DFT results

1. cleavage of the Si–N bond of the silicon nitride cluster model Si(NH$_{2}$)$_{2}$F-NHSiH$_{3}$ by HCl in aqueous solution, 3 more waters included explicitly, 1 mol dm⁻³ etchant with its components already associated, proceeds associatively: ωB97M-V/C-PCM//B3LYP-D4 (remark: this method missed its lab check; probably overstates the barrier, as another protonated group would leave first; ωB97M-V's Si-N barriers are far below those from measured etch rates) overall free-energy barrier ΔG‡ (25 °C, largest climb from the reactants or any earlier minimum, even an off-pathway one) 114.6 kJ mol⁻¹, log10 of the Eyring rate constant per bond (s⁻¹) at 25 °C and 1 M preassociated etchant -7.3
2. P substituting for Si at the coincidence interface of tetragonal MoSi2(110) with Si-terminated 3C-SiC(111), most compressed Si site, solute density 1/0.71 nm⁻², coincidence cell 4:9, twist 0.1°, ε(SiC) = -2%, -2.3%: r²SCAN (remark: not checked against measurements; an idealized interface, with no sites tried inside the SiC) segregation energy relative to a substitutional site in bulk MoSi$_{2}$ (negative = favorable segregation) -0.51 eV
3. hydroxylated monoclinic HfO$_{2}$($\bar{1}$11) slab carrying 2.3 bridging and 2.3 terminal OH groups per square nanometer, band of the bend of OH bonded to Hf (3 modes per cell), simulation cell of 1.3 nm²: rev-vdW-DF2 (remark: such values missed their lab check in r2SCAN+rVV10) intensity-weighted average harmonic wavenumber 681 1/cm
4. reaction Ir(C2H4)2(acac)(g) → Ir(s) + 2 C2H4(g) + 3/2 C2H2(g) + 2 CO(g) + 2 H2(g), acac: acetylacetonate: RPBE//rev-vdW-DF2 (remark: this method missed its lab check, putting depositions too far uphill) reaction energy from total electronic energies 5.42 eV, Gibbs free energy of reaction at 200 °C and 1 bar partial pressure of each gas -0.04 eV, Gibbs free energy of reaction at 300 °C and 1 bar partial pressure of each gas -1.00 eV, Gibbs free energy of reaction at 400 °C and 1 bar partial pressure of each gas -1.97 eV
5. am-InGaZnO$_{4}$, In atom (with a share of the trapped electrons; neighbours O at 2.09, 2.11, 2.18 and 2.39 Å; nearest metal In at 2.68 Å; 4.05 Å from the defect) at interstitial H (charge -1; as a hydroxyl; nearest metals Ga at 2.5 Å, Zn at 2.7 Å, In at 3.0 Å, In at 3.2 Å and Zn at 3.6 Å): r²SCAN (remark: not checked against measurements; a learned potential made the glass; metals trap two of the electrons, and in HSE06 such forms are almost never as stable as charge +1; includes a lasting rearrangement of the glass; without the cell's charged background, about 0.2 eV higher per unit of positive charge; with the core hole its sign may differ) ΔE$_{B}$(In 1s, initial state) with respect to the pristine-film In average 0.06 eV, initial-state In 1s core-level binding energy shift relative to the same atom in the defect-free structure 0.26 eV
6. TaNBr$_{2}$(ads) → TaNBr(ads) + Br(ads) on ε-TaN(10$\bar{1}$1) (N termination): RPBE//rev-vdW-DF2 (remark: this method puts whole depositions too far uphill) surface reaction energy ΔE, each adsorbate in its own cell -0.14 eV
7. α-quartz SiO2 (P3221), Te on O's site, net spin 1 μB at charge +1 and 0 μB at charge 0: HSE transition level ε(+/0) measured from the VBM 2.86 eV, transition level ε(+/0) measured down from the CBM 4.96 eV
8. isolated slab with 8 metal-atom layers built from bulk ferroelectric Pca21 ZrO$_{2}$ in the (011) orientation, P along [001], double-sided H$_{2}$O adsorption (4 per face) with 1 H⁺ removed at P+ and re-adsorbed at P−, all per 38 Å² cell: r2SCAN+rVV10 (remark: not checked against measurements) average cation Bader charge in cation layer 1 (counted from the positive polar surface) 2.67 e, average cation Bader charge in cation layer 2 (counted from the positive polar surface) 2.69 e, average cation Bader charge in cation layer 3 (counted from the positive polar surface) 2.68 e, average cation Bader charge in cation layer 4 (counted from the positive polar surface) 2.68 e, average cation Bader charge in cation layer 5 (counted from the positive polar surface) 2.68 e, average cation Bader charge in cation layer 6 (counted from the positive polar surface) 2.68 e
9. the gas-phase protolysis Pt(CH3)2(cod) + CH3OH → Pt(CH3O)(CH3)(cod) + CH4, cod: 1,5-cyclooctadiene: transition-state theory with Eckart tunneling on ωB97M-V//ωB97X-D3(BJ) (remark: this method missed its lab check on rates) log10 of the high-pressure-limit rate constant (cm³ molecule⁻¹ s⁻¹) at 100 °C -32.4, log10 of the high-pressure-limit rate constant (cm³ molecule⁻¹ s⁻¹) at 200 °C -28.8, log10 of the high-pressure-limit rate constant (cm³ molecule⁻¹ s⁻¹) at 300 °C -26.4, log10 of the high-pressure-limit rate constant (cm³ molecule⁻¹ s⁻¹) at 400 °C -24.7
10. gas-phase reaction Co(MeCp)2 + NH3 → Co(MeCp)(NH2) + MeCpH: transition-state theory on ωB97M-V//PBE0-D3(BJ) (remark: not checked against measurements; a ground state's spin is unsure; the products need a change of spin; the barrier from the reactants' complex may be much higher) log10(k$_{obs}$/s⁻¹) under pseudo-first-order conditions, 100 Pa co-reactant, 200 °C -13.0, log10(k$_{obs}$/s⁻¹) under pseudo-first-order conditions, 100 Pa co-reactant, 300 °C -10.4, log10(k$_{obs}$/s⁻¹) under pseudo-first-order conditions, 100 Pa co-reactant, 400 °C -8.5
11. amorphous indium gallium zinc oxide with an atomic ratio of In:Ga:Zn = 1:2:1, O atom (bonded to 2 Ga and 1 Zn at 1.83 to 2.03 Å), defect-free, melt-quenched sample 4: r2SCAN with semicore states (remark: such values missed their lab check; a learned potential made the glass) C_Q(¹⁷O) -5.53 MHz
12. NbSi$_{2}$ film grown by thermal ALD from sequential Nb(CH$_{3}$O)$_{5}$ and SiH$_{2}$Cl$_{2}$ exposures, in that order, on Si-terminated NbSi$_{2}$(10$\bar{1}$2), doses: 10 Pa for 2 s then 100 Pa for 10 s, with 5 s purges: a mean-field microkinetic model on optB88-vdW//rev-vdW-DF2 (worse than guessing on published processes) (remark: this model missed its lab check; growth from the precursor alone may be false; the model has no sink for the precursor's carbon, so any that stays limits growth; saturation is unsure, as dense layers rebuild the surface; no growth of NbSi2, with solid SiO2 favoured; that may be false, as this functional puts deposition too far uphill; not yet steady) net Nb loading per cycle at T = 200 °C 0.00 atoms/nm², net Si loading per cycle at T = 200 °C 0.00 atoms/nm²
13. NH$_{2}$/NH-terminated β-Si$_{3}$N$_{4}$(0001) (6.0 NH$_{2}$/nm², 6.0 NH/nm²), etch step (*N)2(*NH)Si(OCH3) + HF(g) + H2O(g) → (*N)2SiF(OCH3)···*NH2 + H2O(g) (HF adding across the Si-N back bond (to *NH), with H2O as the proton's relay), in-plane cell area of 1.50 nm²: r2SCAN+rVV10 (remark: not checked against measurements) E$_{coads}$ (both molecules before reaction, negative when bound) -1.34 eV, energy of the separated products relative to the separated reactants 0.20 eV, energy change on forming the adsorbed products from the separated reactants -0.35 eV, desorption energy of the gas-phase product 0.55 eV
14. MeOH adsorbed on Si(100)-(2×1), with one H on each dimer atom, adsorbed without dissociation, 0.85/nm²: HSE06-D3//r2SCAN+rVV10 (remark: not checked against measurements) E$_{ads}$ (negative for stable adsorption) -0.28 eV
15. SiHCl$_{3}$* on W(110): detailed balance with unit sticking on rev-vdW-DF2 (remark: this method missed its lab check on binding energies; some starts fell apart, so it may be short-lived) log10 of the rate constant for desorption in s⁻¹ at 200 °C 10.8, log10 of the rate constant for desorption in s⁻¹ at 300 °C 11.6, log10 of the rate constant for desorption in s⁻¹ at 400 °C 12.2
16. isolated neutral Sr–I diatomic system, lowest electronic state found, relative to the separated-atom limit: scalar-relativistic PBE0 (remark: not checked against measurements) interatomic potential at 2.4 Å -1.442 eV, interatomic potential at 2.6 Å -2.692 eV